DFT results

DFT-r2SCAN gives Ba2GaSbO6 (No. 123) an elastic constant C33 of 195.3 GPa, an elastic constant C44 of 112.0 GPa, a Poisson's ratio (Hill average) of 0.224, a longitudinal speed of sound in a polycrystal of 6.306 km/s, a transverse speed of sound in a polycrystal of 3.762 km/s and an elastic Debye temperature of 523.5 K. DFT-PBEsol gives caesium platinide (No. 194) an elastic constant C33 of 21.03 GPa, an elastic constant C44 of 11.37 GPa, a Poisson's ratio (Hill average) of 0.330, a longitudinal speed of sound in a polycrystal of 1.964 km/s, a transverse speed of sound in a polycrystal of 0.988 km/s and an elastic Debye temperature of 100.4 K. revPBE+D3 predicts that Sb2S3 (R-3m) has an elastic constant C33 of 36.75 GPa and an elastic constant C44 of 27.14 GPa. DFT-r2SCAN gives TiRuO4 (P-421m) an elastic constant C33 of 341.0 GPa and an elastic constant C44 of 120.2 GPa.